Calculated properties

fluorinated monoclinic HfO2(-111), with 18.3 F per nm², surface O atom (bonded to 3 Hf; 3.2 Å below the adsorbate-free surface's top heavy atom) beside intact adsorbed AlMe2(OiPr), coverage 0.76 per nm² / r2SCAN ΔSCF on r2SCAN+rVV10 geometries (remark: its lab check passed, but had no case like this; the surface is metastable, as it has a lower form; a bond of the surface opens) / O 1s binding energy (referenced to the vacuum level of the adsorbate-free surface, calibrated to one measured line): 537.62 eV / ΔBE(O 1s) vs. the substrate peak: -0.22 eV / O 1s initial-state shift vs. the substrate line: -0.22 eV / relaxation contribution to the O 1s chemical shift with respect to the substrate peak: 0.00 eV